DFT results

* InGaZnO₄ in the amorphous state, O atom (bonded to 1 In, 1 Ga and 2 Zn; to 1 In, 1 Ga and 1 Zn without the defect; 3.73 Å from the defect) at an O vacancy holding one H (charge -1; as H on metal; the missing O was bonded to 1 In, 1 Ga and 1 Zn; nearest metals In at 1.8 Å, Zn at 1.9 Å, Ga at 2.1 Å, In at 2.7 Å and In at 3.5 Å): LAK on r²SCAN geometries (remark: such values missed their lab check; a learned potential made the glass; it may ionize in a larger cell; metals trap two of the electrons, and in HSE06 such forms are almost never as stable as charge +1) NQCC C_Q for ¹⁷O -1.96 MHz
* Ta at the Σ11 (113)[1-10] symmetric tilt grain boundary in fcc Ir, substituting for Ir, 1.17 solute atoms per nm²: LAK + Landauer transport (remark: the same calculation in r2SCAN missed its lab check on pure metals' clean boundaries; may not be converged) segregation-induced change in GB specific resistance 0.079 fΩ m², specific resistance 0.377 fΩ m², mean reflection coefficient for electrons 43.0 %, area-normalised Landauer conductance, G/A 1.141 ×10¹⁵ S/m²
* initially bare diamond(100), with symmetric dimers (2×1), after adsorbing 15.8 O per nm², reaction H2O(g) → O(surface) + H2(g), 1.01 nm² cell: HSE06//r²SCAN+rVV10 (remark: r2SCAN+rVV10 missed its lab check on metals; a rebuilt layer, which a real surface needn't reach; r2SCAN+rVV10's magnetism here may be an artefact) coverage-averaged reaction energy, 0 → this coverage -0.24 eV
* gaseous SnFI, name: fluoroiodotin: ωB97X-D3(BJ) Hirshfeld charge q(Sn) 0.49 e, Hirshfeld charge q(F) -0.32 e, Hirshfeld charge q(I) -0.17 e
* clean Ru(0001), C atom (in C9H15Pt; bonded to H, 2 C and Pt, and to Ru of the surface; C-C 1.46 to 1.48 Å, C-Pt 2.42 Å, C-surface Ru 2.24 Å; one of 2 alike) of the adsorbed product of the step Pt(MeCp)Me3 → C9H15Pt* + H* (Pt(MeCp)Me3 dissociates at a C-H bond of the ring's methyl), coverage 0.99 per nm²: r²SCAN on r²SCAN+rVV10 geometries (remark: the product may have lower forms) Bader charge on C in the ground state -0.24 e, final-state Bader charge of C, including the core-hole charge -1.22 e, change in adsorbate Bader electron population from the ground state to the core-hole state (overestimates electron transfer) 0.78
* SiBr₂Cl₂ adsorbed on the Si-terminated TiSi(210) surface (b < c < a): RPBE//rev-vdW-DF2 (remark: the same calculation in rev-vdW-DF2 missed its lab check) adsorption energy E_ads (negative = bound) 0.18 eV, formation energy relative to HCl(g), SiH₄(g), HBr(g) and H₂(g) -2.50 eV
* α-cristobalite SiO2(101) with 4.9 single silanols per nm², surface O atom (bonded to H and Si, and to Zr of the adsorbate; level with the adsorbate-free surface's top heavy atom) beside the adsorbed product of the step O-Zr(C5H5)(NMe2)2* + H → O-Zr(C5H5)(NMe2)* + HNMe2 (earlier: ZrCp(NMe2)3 binds at O-H and loses NMe2 as HNMe2), coverage 0.61 per nm²: r²SCAN on r²SCAN+rVV10 geometries (remark: the product may have lower forms; less sure, as electrons probably drifted into a level that the hole pulls down) final-state Bader charge of O, including the core-hole charge -0.95 e
* clean Rh(111), W atom (in C4O4W; bonded to 4 C, and to 3 Rh of the surface) of reacted W(CO)6 (split into C4O4W (on Rh) and 2 × CO (on Rh)), coverage 1.01 per nm²: r²SCAN ΔSCF on r²SCAN+rVV10 geometries (remark: its lab check passed, but had no case like this; its calibration, in a metal, may not carry over; other products may be lower; less sure for a transition metal in a compound) Fermi-referenced W 4f7/2 XPS binding energy calibrated to a single measured peak 30.92 eV
* gas-phase ligand exchange RhCp(CO)2 + AlH3 → RhH(CO)2 + AlH2Cp: ωB97M-V//ωB97X-D3(BJ) quantum tunnelling correction factor at 100 °C from the Eckart model for the highest transition state 1, quantum tunnelling correction factor at 200 °C from the Eckart model for the highest transition state 1, quantum tunnelling correction factor at 300 °C from the Eckart model for the highest transition state 1, quantum tunnelling correction factor at 400 °C from the Eckart model for the highest transition state 1
* isolated neutral Al–In atom pair, lowest electronic state found, relative to the separate atoms: scalar-relativistic Hartree-Fock (remark: not checked against measurements) pair potential V(r) at r = 1.1 Å 70.36 eV, pair potential V(r) at r = 1.2 Å 46.72 eV, pair potential V(r) at r = 1.3 Å 31.87 eV, pair potential V(r) at r = 1.4 Å 22.16 eV, pair potential V(r) at r = 1.5 Å 15.55 eV, pair potential V(r) at r = 1.6 Å 10.90 eV
* amorphous hydrogenated carbon (a-C:H) containing 36 at.% hydrogen (C₉₆H₅₄ model), one Cl2 molecule, at one cell's lowest site, centred 2.29 Å from the nearest atom of the undisturbed glass, closest contact Cl to H 2.06 Å: r²SCAN+rVV10 (remark: not checked against measurements; the glass is a bond-switching model; for the intact gas, which may also react with the glass) solution energy E_sol (gas-phase reference, negative = bound) 0.64 eV, zero-point correction to the dissolution energy 0.05 eV
* TiCl₄ adsorbed on OH/H₂O-terminated AlN(0001), 3 OH and 1 H₂O per 4 top Al atoms, coverage 1.00 per nm², intact: rev-vdW-DF2//r²SCAN+rVV10 (remark: not checked against measurements; the slab has an unscreened polarization field; the surface is metastable, as it has a lower form; a bond of the surface opens) adsorption energy (negative if bound) -0.34 eV
* an isolated pair of neutral S and K atoms, lowest electronic state found, the interaction energy over the bare nuclei's repulsion: scalar-relativistic r²SCAN (remark: not checked against measurements) screening function φ(0.45 Å) 0.0997, screening function φ(0.5 Å) 0.0833, screening function φ(0.6 Å) 0.0610, screening function φ(0.7 Å) 0.0469, screening function φ(0.8 Å) 0.0362, screening function φ(0.9 Å) 0.0267
* intermediate in the aqueous cleavage of the Si-C bond of Si(OH)3-CH2SiH3 (a cluster model of SiC or SiCO) by F⁻ with NH4⁺, 3 further explicit waters, etchant at 1 mol/L, its parts already together, associative path; at this point: adduct: ωB97M-V/SMD//B3LYP-D4 Si(central)–C(leaving) Wiberg index 0.73, IAO atomic charge at the Si centre 1.80 e, leaving C atom charge (IAO) -1.11 e, Wiberg index of the Si–F bond just formed 0.39
* CaIrSn₂ in Cmcm, #63, r2SCAN structure, axes a < c < b: r²SCAN + Boltzmann transport with a constant mean free path (remark: this method missed its lab check) apparent charge-carrier density from the modulus of the mean Hall constant at 295 K 1.65 ×10²² cm⁻³, μ_H/λ at 295 K (mean free path λ in nm) 1.87 cm2/V·s
* sinoite (Si₂N₂O), P_{Si}–Hᵢ, charge -1, spin 1/2, about C1 symmetry, nucleus: Si with 1 O at 1.62 Å and 3 N at 1.73 to 1.74 Å, 3.11 Å from the atom with the most spin: HSE (remark: this charge is never the stable one; the isotropic part lacks core polarization) ²⁹Si A-tensor principal component of least magnitude -16.5 MHz, median-magnitude eigenvalue of A(²⁹Si) -16.9 MHz, ²⁹Si principal hyperfine coupling constant of largest magnitude -21.5 MHz
* *C₂H₅ → *CH₃CH + *H on C54-TiSi₂(111) (Si-terminated): rev-vdW-DF2 (remark: this method missed its lab check) E_TS − E_IS, with the adsorbed reactant as initial state 0.88 eV
* pristine Si(100) in the p(2×2) buckled-dimer reconstruction after an uptake of 5.1 Cl atoms nm⁻², recoil ejection of Cl from the surface, kick along the outward normal to the Cl atom, which has 1 Cl-Si bond to the surface and is outermost, 1.18 nm² cell at 0 K: r²SCAN molecular dynamics (remark: this method missed its lab check on differences between elements' cohesive energies) energy threshold for recoil-induced ejection (E_thr) 5.10 eV, ratio of the threshold recoil energy T_th to the fixed-atom removal energy E_rem 1.25
* HfO₂/SiO₂ dielectric stack on the (001) surface of Si₀.₇₅Ge₀.₂₅ constrained in plane to the Si lattice constant, Si atom (bonded to 1 P at 2.29 Å, 2 Si at 2.37 to 2.38 Å and 1 Ge at 2.40 Å; bonded to the added P; 1.8 Å into the Si0.75Ge0.25 from the Si0.75Ge0.25/SiO2 interface at the channel's upper face) at a Si dangling bond (backed by one Ge, one O and one Si) with P in place of the Si (charge 0; 0.5 Å into the Si0.75Ge0.25 from the Si0.75Ge0.25/SiO2 interface at the channel's upper face) in a stack: HSE (remark: one small model of the interface; the alloy is an ordered stand-in) ground-state IAO charge of Si -0.01 e
* gas-phase ion-pair formation e⁻ + SiF2(NHtBu) → SiF(NHtBu)⁺ + F⁻ + e⁻: ωB97M-V//ωB97X-D3(BJ) (remark: not checked against measurements) thermochemical threshold at 0 K 9.77 eV
* gaseous Si(OCH3)2(CH2CH2CH3)(CH2SiH2CH2SiH2OCH3): ωB97X-D3(BJ) electric dipole moment 1.42 D
* Ni, ruthenium–vacancy pair moving on the nickel sublattice, path: the lowest for long-range travel: RPBE (remark: a rival form or path lies close; this method missed its lab check) E_m(ΔV/V_0 = -1.5%, hydrostatic strain) 1.341 eV, E_m(ΔV/V_0 = +1.5%, hydrostatic strain) 1.298 eV, activation energy for migration in the most favorable orientation, (111) biaxial strain of -2% 1.287 eV, activation energy for migration in the most favorable orientation, (111) biaxial strain of +2% 1.203 eV, activation energy for migration in the most favorable orientation, uniaxially stressed along [100] to -1% strain 1.286 eV, activation energy for migration in the most favorable orientation, uniaxially stressed along [100] to +1% strain 1.240 eV
* zinc-blende SiGe in F-43m, #216, Crᵢ defect, an ordered alloy, in the lowest form on its migration path: HSE (remark: a rival form or path lies close; not checked against measurements) triply degenerate eigenvalue of the elastic dipole tensor (q = +1, E_F = E_v, > 0 for dilatation of the crystal) 6.1 eV
* Cu in Fm-3m, Ti-P pair (Ti on Cu's site and P on Cu's site), 108-site supercell: PBEsol on rescaled r²SCAN geometries (remark: not checked against measurements; only an order of magnitude, with no vibrational entropy) common logarithm of the equilibrium pair formation constant at 100 °C (pairs over the product of unbound solutes, each normalised per host atom, at infinite dilution) 4.7, common logarithm of the equilibrium pair formation constant at 400 °C (pairs over the product of unbound solutes, each normalised per host atom, at infinite dilution) 3.1